Calculated properties

DFT (PBEsol) predicts that Sn substituting for In (site 1 of 6) in In3AlN4 in P3m1 (1 in 18) has an energy of substitution of 0.14 eV.

DFT (PBEsol) gives the Sn_Ge defect in wurtzstannite Cu₂ZnGeS₄ (1/4 substitution) an energy of substitution of 0.10 eV.

vdW-DF gives the In_Mo defect in TaMoS₃Te in P2/m (1/4 substitution) (remark: doubtful: it includes the strain energy of another functional's geometry) an energy of substitution of 2.88 eV.

PET-OMAD-S (machine-learned potential) predicts that Ca substituting for La (9-fold site) in La2Pt2Ge3 in P21/m (1 in 8) has an energy of substitution of 0.71 eV.

r2SCAN meta-GGA predicts that the In_Si defect in Ba₃Ga₂Si₂ in C2/m (1/10 substitution) has an energy of substitution of 0.19 eV.

SevenNet-l3i5 (machine-learned potential) gives Br substituting for F (next to 2 Cu) in CuHgF5 in P-1 (1 in 20) an energy of substitution of 1.73 eV.

PET-OMAD-S (machine-learned potential) gives the Ge_In defect (site 2 of 4) in HgIn₄P₄S in R3m (1/16 substitution) an energy of substitution of 0.47 eV.

HSE06 hybrid DFT predicts that the Al_Ga defect in Ca₆MgGa in C2/m (1/4 substitution) has an energy of substitution of 0.42 eV.

MS1 gives the Li_Pd defect in PdZn₇ in Fm-3m (1/4 substitution) (remark: doubtful: it includes the strain energy of another functional's geometry) an energy of substitution of 0.84 eV.

MACE-MPA-0 (machine-learned potential) gives the Ge_Bi defect in NaMnBi in P4/nmm (1/8 substitution) (remark: doubtful) an energy of substitution of 0.09 eV.

optB88-vdW gives Al substituting for Sb (3-fold site) in Sb2AsS2 in C2/m (1 in 12) (remark: doubtful: it includes the strain energy of another functional's geometry) an energy of substitution of -0.37 eV.

r2SCAN meta-GGA gives the Hf_Lu defect in LuPtAl in Pnma (1/8 substitution) an energy of substitution of 0.65 eV.

r2SCAN+rVV10 gives the Ir_V defect in ilmenite-type CuVO₃ in R-3 (1/8 substitution) an energy of substitution of 6.51 eV.

r2SCAN+SOC predicts that Na substituting for Ti in MoSi2-type Ti2Pd in I4/mmm (1 in 18) (remark: doubtful) has an energy of substitution of 2.75 eV.

r2SCAN meta-GGA gives the Br_S defect (site 6 of 8) in HfSn₂PtS₈ in P3m1 (1/24 substitution) (remark: doubtful: it includes the strain energy of another functional's geometry) an energy of substitution of 0.32 eV.

HSE06 hybrid DFT gives the Al_Ge defect in Na₂BeGeSe₄ in I-4 (1/4 substitution) (remark: doubtful: it includes the strain energy of another functional's geometry) an energy of substitution of -0.12 eV.

r2SCAN+rVV10 gives the Co_Al defect in RuAl₂ in I4/mmm (1/32 substitution) an energy of substitution of 1.76 eV.

HSE06 hybrid DFT gives the Si_C defect in Lu₃TlC in Pm-3m (1/8 substitution) an energy of substitution of 2.31 eV.

DFT (PBEsol) predicts that the Al_Pb defect (site 1 of 2) in PbCdSe₂ in C2/m (1/12 substitution) (remark: doubtful) has an energy of substitution of 0.12 eV.

MACE-MPA-0+D3(BJ) (machine-learned potential) gives the N_O defect (next to 1 Cd and 5 Mg) in ordered Mg₀.₇₅Cd₀.₂₅O in Cmmm (1/16 substitution) an energy of substitution of 4.65 eV.

r2SCAN+rVV10 predicts that the Bi_Te defect (site 4 of 4) in Pb₄SnSTe₄ in Cm (1/12 substitution) has an energy of substitution of 1.43 eV.

r2SCAN meta-GGA gives Bi substituting for Se in MgZnSeTe in R3m (1 in 16) an energy of substitution of 3.61 eV.

DFT (PBEsol) predicts that the S_P defect (site 1 of 4) in ordered AlP₀.₆₂₅Sb₀.₃₇₅ in Amm2 (1/20 substitution) (remark: doubtful) has an energy of substitution of 0.11 eV.

HSE06 hybrid DFT predicts that the Si_P defect (site 4 of 4) in InGa₆P₇ in P1 (1/21 substitution) (remark: doubtful: it includes the strain energy of another functional's geometry) has an energy of substitution of 2.35 eV.

MACE-MPA-0 (machine-learned potential) gives Ga substituting for Al (site 6 of 7) in MoAl4 in Cm (1 in 24) an energy of substitution of 0.07 eV.

MACE-MPA-0 (machine-learned potential) predicts that Ag substituting for Pd in PdCu7 in Fm-3m (1 in 4) has an energy of substitution of 0.87 eV.

MACE-MPA-0 (machine-learned potential) predicts that P substituting for S (next to 1 Cu and 3 Ti) in Cu2CoTi3S8 in R-3m (1 in 16) has an energy of substitution of 1.29 eV.

AM05 predicts that P substituting for Si (site 6 of 9) in Si in P21/m (1 in 36) (remark: doubtful: it includes the strain energy of another functional's geometry) has an energy of substitution of 0.15 eV.

optB88-vdW predicts that vanadium at the indium position in L12 Pt₃In in Pm-3m (1/8 substitution) (remark: doubtful: it includes the strain energy of another functional's geometry) has an energy of substitution of -0.89 eV.

r2SCAN meta-GGA gives the Nb_Sn defect in Cu3Au-type Ni₃Sn (1/8 substitution) an energy of substitution of -0.71 eV.

r2SCAN meta-GGA gives the Ti_V defect in VWSn in I4/mmm (1/10 substitution) an energy of substitution of -0.22 eV.

SevenNet-l3i5 (machine-learned potential) predicts that Ge substituting for C (site 3 of 3) in 6H-SiC in P63mc (1 in 24) has an energy of substitution of 3.56 eV.